## MgCu2SiSTe3 (Cm)
DFT (PBEsol) results
formation energy: -0.34 eV per atom